1. palladium monosilicide (PdSi) (No. 62), 0.2 atomic percent excess silicon: PBEsol + dilute-defect thermodynamics (remark: the same calculation in r2SCAN missed its lab check on diffusion in compounds) Q_eff for Pd vacancy-mediated diffusion, ∥ b, 300 °C (E_f + Em) 1.71 eV, Q_eff for Si vacancy-mediated diffusion, ∥ b, 300 °C (E_f + Em) 2.71 eV, Arrhenius activation energy of Db for the Pd antisite-vacancy pair at 300 °C, including defect formation and migration 5.87 eV, Q_eff for Pd interstitial-mediated diffusion, ∥ b, 300 °C (E_f + Em) 4.19 eV, Q_eff for Si interstitial-mediated diffusion, ∥ b, 300 °C (E_f + Em) 2.58 eV
2. Al3 Pd2 (No. 164), 0.2 atomic percent excess aluminum: RPBE + dilute-defect thermodynamics (remark: the same calculation in r2SCAN missed its lab check on diffusion in compounds; a lower path may exist) effective activation energy of Pd vacancy diffusion along the c axis at 300 °C (formation + migration) 2.72 eV, Arrhenius activation energy of Dc for the Al antisite-vacancy pair at 300 °C, including defect formation and migration 2.68 eV, Arrhenius activation energy of Dc for the Pd antisite-vacancy pair at 300 °C, including defect formation and migration 5.34 eV, Q2V,eff (∥ c, 300 °C), E_f,2V + Em,2V 3.64 eV, apparent activation energy for diffusion parallel to c by the Pd interstitial mechanism at 300 °C, formation and migration energies combined 4.91 eV
3. Pd2Si (P-62m), 0.2 at.% excess Si: RPBE + dilute-defect thermodynamics (remark: the same calculation in r2SCAN missed its lab check on diffusion in compounds; the crystal distorts easily, so it may depend on the cell) in-plane (⟂ c) effective diffusion activation energy at 300 °C, Pd vacancy mechanism, including formation and migration terms 1.40 eV, in-plane (basal) effective diffusion activation energy for interstitial Pd at 300 °C, sum of formation and migration energies 1.09 eV